Computed values

[r²SCAN] K2PdI3Br3 (R3m): ρ = 4.21 g/cc, energy above the lowest-energy combination of other phases = 45 meV per atom, energy of cohesion = 2.48 eV atom⁻¹
[r2SCAN+U] K2Fe7O10 (P1): ρ = 3.94 g/cc, energy above the lowest-energy combination of other phases = 116 meV per atom